First-principles data

| crystal | system | theory | remark | result |
|---|---|---|---|---|
| a-InGaZnO4 (low density, 4.75 g/cc) | O atom (bonded to 1 In and 3 Zn; to 1 In and 2 Zn without the defect; 3.93 Å from the defect) at an O vacancy (charge +2; the missing O was bonded to 1 In, 1 Ga and 2 Zn; nearest metals Zn at 2.0 Å, Ga at 2.1 Å, Zn at 2.1 Å, In at 2.9 Å and Zn at 3.1 Å) | HSE06 on r2SCAN geometries | such values missed their lab check; a learned potential made the glass | electric quadrupole coupling constant C_Q of the O-17 nucleus -3.22 MHz |
| amorphous Ga-Zn-O with Ga:Zn = 1:5 | O atom (bonded to 4 Zn at 1.92 to 2.20 Å), defect-free quenched configuration #2 | DFT-r2SCAN | such values missed their lab check; a learned potential made the glass | electric quadrupole coupling constant C_Q of the O-17 nucleus -2.67 MHz; quadrupolar asymmetry 0.21 |
| amorphous In-Ga-Zn oxide (In:Ga:Zn = 3:1:1) | O atom (bonded to 3 In and 1 Zn; 3.00 Å from the defect) at interstitial H (charge -1; as H on metal; nearest metals Zn at 1.7 Å, In at 1.9 Å, Zn at 2.5 Å, Ga at 3.0 Å and In at 3.1 Å) | DFT-r2SCAN | such values missed their lab check; a learned potential made the glass; usually not the lowest form at this charge | electric quadrupole coupling constant C_Q of the O-17 nucleus -1.88 MHz; quadrupolar asymmetry 0.55 |
| amorphous In-Zn-O with In:Zn = 1:2 | O atom (neighbours Zn at 2.04 Å (which has 4 O), In at 2.06 Å (4 O), In at 2.13 Å (4 O); 1.87 Å from the defect) at an O vacancy (charge +2; the missing O was bonded to 4 In; nearest metals In at 2.1 Å, In at 2.2 Å, In at 2.4 Å, In at 2.8 Å and Zn at 3.0 Å) | DFT-r2SCAN | such values missed their lab check; a learned potential made the glass; includes a lasting rearrangement of the glass | electric quadrupole coupling constant C_Q of the O-17 nucleus 3.08 MHz; quadrupolar asymmetry 0.59 |
| amorphous In-Ga-Zn-O (In:Ga:Zn = 3:2:1) | O atom (bonded to 1 In, 1 Ga and 1 Zn at 1.81 to 2.38 Å), defect-free quenched configuration #2 | LAK on r2SCAN geometries | such values missed their lab check; a learned potential made the glass | electric quadrupole coupling constant C_Q of the O-17 nucleus -3.37 MHz |
| amorphous In-Ga-Zn oxide (In:Ga:Zn = 4:1:1) | O atom (bonded to 3 In; to 4 In without the defect; 3.24 Å from the defect) at an O vacancy holding one H (charge -1; as H on metal; the missing O was bonded to 2 In and 1 Ga; nearest metals In at 1.7 Å, In at 1.8 Å, In at 2.1 Å, In at 3.0 Å and In at 3.6 Å) | DFT-r2SCAN | such values missed their lab check; a learned potential made the glass; it may ionize in a larger cell; metals trap two of the electrons, and in HSE06 such forms are almost never as stable as charge +1 | electric quadrupole coupling constant C_Q of the O-17 nucleus 4.45 MHz; quadrupolar asymmetry 0.21 |
| amorphous In-Ga-Zn-O (In:Ga:Zn = 1:3:6) | O atom (bonded to 1 Ga and 2 Zn; 2.95 Å from the defect) at interstitial H (charge -1; as H on metal; nearest metals Zn at 1.6 Å, Zn at 1.6 Å, In at 2.7 Å, Zn at 3.1 Å and Zn at 3.2 Å) | LAK on r2SCAN geometries | such values missed their lab check; a learned potential made the glass; usually not the lowest form at this charge; includes a lasting rearrangement of the glass | electric quadrupole coupling constant C_Q of the O-17 nucleus 4.87 MHz |
| amorphous Ga-Zn-O with Ga:Zn = 1:2 | O atom (bonded to 4 Zn at 1.92 to 2.00 Å), defect-free quenched configuration #2 | DFT-r2SCAN | such values missed their lab check; a learned potential made the glass | electric quadrupole coupling constant C_Q of the O-17 nucleus 2.05 MHz; quadrupolar asymmetry 0.06 |
| amorphous Ga2O3 | O atom (bonded to 3 Ga; 2.50 Å from the defect) at an O vacancy holding two H (charge +2; as one H on metal and a hydroxyl; the missing O was bonded to 4 Ga; nearest metals Ga at 1.8 Å, Ga at 2.1 Å, Ga at 2.2 Å, Ga at 2.4 Å and Ga at 3.3 Å) | HSE06 on r2SCAN geometries | such values missed their lab check; a learned potential made the glass | electric quadrupole coupling constant C_Q of the O-17 nucleus -4.92 MHz |
| amorphous In-Zn oxide (In:Zn = 1:3) | O atom (bonded to 3 In and 1 Zn at 2.06 to 2.25 Å), defect-free, quenched sample 4 | HSE06 on r2SCAN geometries | such values missed their lab check; a learned potential made the glass | electric quadrupole coupling constant C_Q of the O-17 nucleus 3.61 MHz |
| amorphous In-Zn-O with In:Zn = 1:1 | O atom (bonded to 3 In and 1 Zn at 2.02 to 2.31 Å), defect-free quenched configuration #2 | r2SCAN with semicore states | such values missed their lab check; a learned potential made the glass | electric quadrupole coupling constant C_Q of the O-17 nucleus -1.89 MHz |
| amorphous In2O3 | O atom (bonded to 3 In at 2.06 to 2.17 Å), defect-free quenched configuration #3 | HSE06 on r2SCAN geometries | such values missed their lab check; a learned potential made the glass | electric quadrupole coupling constant C_Q of the O-17 nucleus 2.76 MHz |